{"compound": "monoclinic lithium iron cobalt phosphide LiFe₂Co₂P₁₂", "space_group": "C2/m, monoclinic", "method": "a learned potential, Reuss's bound at 300 K, on a structure that the potential relaxed and DFT didn't", "Reuss bulk modulus at 300 K by a learned potential [GPa]": 146.9}
{"compound": "tetragonal intermetallic PaRe₂", "space_group": "I4₁/amd, tetragonal", "method": "PET-OMat, Reuss's bound at 300 K (on a structure that the potential relaxed and DFT didn't)", "Reuss bulk modulus at 300 K by a learned potential [GPa]": 209}
{"compound": "cubic barium magnesium rhodium antimonide Ba₄MgRh₆Sb₆", "space_group": "Im3̄m, cubic", "method": "a learned potential, Reuss's bound at 300 K, on a structure that the potential relaxed and DFT didn't", "Reuss bulk modulus at 300 K by a learned potential [GPa]": 71.3}
{"compound": "cubic lanthanum copper antimonide La₃Cu₃Sb₄", "space_group": "I4̄3d, cubic", "method": "a learned potential, Reuss's bound at 300 K, on a structure that the potential relaxed and DFT didn't", "Reuss bulk modulus at 300 K by a learned potential [GPa]": 77.2}
{"compound": "tetragonal intermetallic LaIr₆CuGa₉", "space_group": "I4mm, tetragonal", "method": "a learned potential, Reuss's bound at 300 K, on a structure that the potential relaxed and DFT didn't", "Reuss bulk modulus at 300 K by a learned potential [GPa]": 156.2}
{"compound": "Ho2Yb7O10", "space_group": "Cmcm", "method": "a learned potential, Reuss's bound at 300 K, on a structure that the potential relaxed and DFT didn't", "Reuss bulk modulus at 300 K by a learned potential [GPa]": 108.4}
{"compound": "orthorhombic intermetallic ErMgGa₃", "space_group": "Cmcm, orthorhombic", "method": "a learned potential, Reuss's bound at 300 K, on a structure that the potential relaxed and DFT didn't", "Reuss bulk modulus at 300 K by a learned potential [GPa]": 60.7}
{"compound": "Ba4Pd3", "space_group": "I-43d", "method": "a learned potential, Reuss's bound at 300 K, on a structure that the potential relaxed and DFT didn't", "Reuss bulk modulus at 300 K by a learned potential [GPa]": 28.2}
{"compound": "VAlB4", "space_group": "Immm", "method": "a learned potential, Reuss's bound at 300 K, on a structure that the potential relaxed and DFT didn't", "Reuss bulk modulus at 300 K by a learned potential [GPa]": 215.1}
{"compound": "Ta2WB2", "space_group": "P4/mbm", "method": "PET-OMAD, Reuss's bound at 300 K (on a structure that the potential relaxed and DFT didn't)", "Reuss bulk modulus at 300 K by a learned potential [GPa]": 268}
{"compound": "cubic intermetallic Zr₄NbZn₃", "space_group": "Im3̄m, cubic", "method": "a learned potential, Reuss's bound at 300 K, on a structure that the potential relaxed and DFT didn't", "Reuss bulk modulus at 300 K by a learned potential [GPa]": 108.8}
{"compound": "cubic intermetallic Pa₂Rh₃Pd₃", "space_group": "Im3̄m, cubic", "method": "PET-MAD, Reuss's bound at 300 K, on a structure that the potential relaxed and DFT didn't", "Reuss bulk modulus at 300 K by a learned potential [GPa]": 201.2}
{"compound": "tetragonal iridium copper zinc boride Ir₅CuZn₂B₂", "space_group": "P4/mbm, tetragonal", "method": "a learned potential, Reuss's bound at 300 K, on a structure that the potential relaxed and DFT didn't", "Reuss bulk modulus at 300 K by a learned potential [GPa]": 241.8}
{"compound": "orthorhombic barium copper sulfide BaCu₄S₃", "space_group": "Cmcm, orthorhombic", "method": "a learned potential, Reuss's bound at 300 K, on a structure that the potential relaxed and DFT didn't", "Reuss bulk modulus at 300 K by a learned potential [GPa]": 56.9}
{"compound": "cubic magnesium rhodium aluminum phosphide Mg₄Rh₆AlP₆", "space_group": "Im3̄m, cubic", "method": "a learned potential, Reuss's bound at 300 K, on a structure that the potential relaxed and DFT didn't", "Reuss bulk modulus at 300 K by a learned potential [GPa]": 144.6}
{"compound": "Yb2Y2Sb3", "space_group": "I213", "method": "a learned potential, Reuss's bound at 300 K, on a structure that the potential relaxed and DFT didn't", "Reuss bulk modulus at 300 K by a learned potential [GPa]": 54.8}
{"compound": "Ni3ZnN", "space_group": "Pm-3m", "method": "PET-OMAD, Reuss's bound at 300 K (on a structure that the potential relaxed and DFT didn't)", "Reuss bulk modulus at 300 K by a learned potential [GPa]": 196}
{"compound": "cubic palladium sulfide Pd₁₆S₇", "space_group": "I4̄3m, cubic", "method": "a learned potential, Reuss's bound at 300 K, on a structure that the potential relaxed and DFT didn't", "Reuss bulk modulus at 300 K by a learned potential [GPa]": 151.2}
{"compound": "orthorhombic manganese zinc boride MnZnB₄", "space_group": "Pbam, orthorhombic", "method": "a learned potential, Reuss's bound at 300 K, on a structure that the potential relaxed and DFT didn't", "Reuss bulk modulus at 300 K by a learned potential [GPa]": 168.7}
{"compound": "tetragonal cesium strontium osmium phosphide CsSrOs₄P₄", "space_group": "P4/mmm, tetragonal", "method": "PET-OMAD, Reuss's bound at 300 K (on a structure that the potential relaxed and DFT didn't)", "Reuss bulk modulus at 300 K by a learned potential [GPa]": 52}
{"compound": "orthorhombic lanthanum palladium germanide La₂Pd₃Ge₄", "space_group": "Cmcm, orthorhombic", "method": "a learned potential, Reuss's bound at 300 K, on a structure that the potential relaxed and DFT didn't", "Reuss bulk modulus at 300 K by a learned potential [GPa]": 103.3}
{"compound": "hexagonal Sr₃BAsO₃", "space_group": "P6₃/mmc, hexagonal", "method": "a learned potential, Reuss's bound at 300 K, on a structure that the potential relaxed and DFT didn't", "Reuss bulk modulus at 300 K by a learned potential [GPa]": 57.5}
{"compound": "LuMgCo2B8", "space_group": "Amm2", "method": "PET-OMat, Reuss's bound at 300 K, on a structure that the potential relaxed and DFT didn't", "Reuss bulk modulus at 300 K by a learned potential [GPa]": 192.7}
{"compound": "tetragonal praseodymium nitride PrN₂", "space_group": "I4/mmm, tetragonal", "method": "a learned potential, Reuss's bound at 300 K, on a structure that the potential relaxed and DFT didn't", "Reuss bulk modulus at 300 K by a learned potential [GPa]": 130.8}
{"compound": "hexagonal yttrium rhodium phosphide YRhP", "space_group": "P6₃/mmc, hexagonal", "method": "PET-OMAD, Reuss's bound at 300 K, on a structure that the potential relaxed and DFT didn't", "Reuss bulk modulus at 300 K by a learned potential [GPa]": 121.2}
{"compound": "LiCu2Zn2Al", "space_group": "P-3m1", "method": "PET-OMAD, Reuss's bound at 300 K, on a structure that the potential relaxed and DFT didn't", "Reuss bulk modulus at 300 K by a learned potential [GPa]": 82.8}
{"compound": "tetragonal neodymium nickel arsenide NdNi₂As₂", "space_group": "P4/nmm, tetragonal", "method": "a learned potential, Reuss's bound at 300 K, on a structure that the potential relaxed and DFT didn't", "Reuss bulk modulus at 300 K by a learned potential [GPa]": 123.5}
{"compound": "orthorhombic intermetallic NaHg₂Cd", "space_group": "Cmcm, orthorhombic", "method": "PET-MAD, Reuss's bound at 300 K (on a structure that the potential relaxed and DFT didn't)", "Reuss bulk modulus at 300 K by a learned potential [GPa]": 25}
{"compound": "orthorhombic intermetallic VPdAu", "space_group": "Pnma, orthorhombic", "method": "a learned potential, Reuss's bound at 300 K, on a structure that the potential relaxed and DFT didn't", "Reuss bulk modulus at 300 K by a learned potential [GPa]": 181.1}
{"compound": "AcB2C2", "space_group": "P4/mbm", "method": "PET-OMat, Reuss's bound at 300 K (on a structure that the potential relaxed and DFT didn't)", "Reuss bulk modulus at 300 K by a learned potential [GPa]": 139}
{"compound": "orthorhombic lanthanum vanadium ruthenium silicide La₂VRu₃Si₄", "space_group": "C222, orthorhombic", "method": "a learned potential, Reuss's bound at 300 K, on a structure that the potential relaxed and DFT didn't", "Reuss bulk modulus at 300 K by a learned potential [GPa]": 125.5}
{"compound": "cubic intermetallic Li₆AuZn", "space_group": "Fm3̄m, cubic", "method": "a learned potential, Reuss's bound at 300 K, on a structure that the potential relaxed and DFT didn't", "Reuss bulk modulus at 300 K by a learned potential [GPa]": 24.9}